LDA run on Y₂AlN₃ (yttrium aluminum nitride) in P3̄m1 finished: computed VBM–CBM gap = 0.41 eV
PBEsol run on FeNi₃B₄ (iron nickel boride) in Cm, +1.5% shear deformation between [010] and [001] finished: computed VBM–CBM gap = 0.00 eV
PBEsol run on InB4Sb5 in Cm finished: mean density of states in a window of roughly ±0.2 eV centred on EF = 0.136 states/eV per atom
PBE+D3(BJ) run on AgBiBr4 in R-3m (remark: doubtful) finished: mean density of states in a window of roughly ±0.2 eV centred on EF = 0.465 states/eV per atom
r2SCAN run on intermetallic LiAg₂Cd in Fm3̄m (remark: without LO-TO splitting) finished: top zone-centre optical mode = 299 cm-1
SevenNet-0 (machine-learned potential) run on Nb₂S₅ (niobium sulfide) in I4/mmm finished: E_f = -0.58 eV per atom
LDA (VWN) run on TiHfO4 in Cmmm finished: computed minimum direct band gap = 2.095 eV
PET-OMat-S (machine-learned potential) run on WNbS₃Se, 2D sheet finished: average in-plane Young's modulus of the sheet = 88.29 N/m